Calculated properties

wurtzite InN (P63mc), P substituting for In, 1 in 24 by rMS-RPBEl (remark: doubtful: it includes the strain energy of another functional's geometry) → substitution energy -0.35 eV
HfTaSn₂S₈ (C2/m), Bi dopant on a Sn site, substituted fraction x = 1/4 by HSE06+D3(BJ) → substitution energy 1.78 eV
W₂MoSe₂Te₄ (P6̄m2), Nb dopant on a Mo site, substituted fraction x = 1/4 by LDA (remark: doubtful: it includes the strain energy of another functional's geometry) → substitution energy -1.00 eV
Sr2ZnS3 (Pnma), Bi substituting for Zn, 1 in 8 by r²SCAN → substitution energy 3.87 eV
AgIn₃P₂Se₂ (P4̄m2), Si dopant on a P site, substituted fraction x = 1/8 by r²SCAN+SOC (remark: doubtful: it includes the strain energy of another functional's geometry) → substitution energy 1.65 eV
Mg₂Rh₆C (Fm3̄m), P dopant on a C site, substituted fraction x = 1/4 by r²SCAN+SOC → substitution energy -1.24 eV
stannite-type copper zinc tin selenide, Ga dopant on a Cu site, substituted fraction x = 1/10 by r²SCAN+SOC (remark: doubtful) → substitution energy 0.50 eV
silver tetracyanoborate (AgBC₄N₄) (P4̄3m), Ga dopant on a N site, substituted fraction x = 1/16 by MS1 (remark: doubtful: it includes the strain energy of another functional's geometry) → substitution energy 3.67 eV
Au₂Cu₄Sn₃Bi₃ (P3m1), Ag dopant on an Au site (next to 6 Bi and 2 Cu), substituted fraction x = 1/6 by HSE06 (remark: doubtful: it includes the strain energy of another functional's geometry) → substitution energy 0.30 eV
cubic perovskite BaNbO₃ (Pm3̄m), Cl dopant on an O site, substituted fraction x = 1/24 by r²SCAN → substitution energy 4.69 eV
Hg₄SiSe₆ (Cc), Ge dopant on a Si site, substituted fraction x = 1/4 by r²SCAN (remark: doubtful: it includes the strain energy of another functional's geometry) → substitution energy 0.72 eV
double perovskite Ba₂ScSbO₆, S dopant on an O site, substituted fraction x = 1/24 by SevenNet-l3i5 (machine-learned potential) → substitution energy 3.84 eV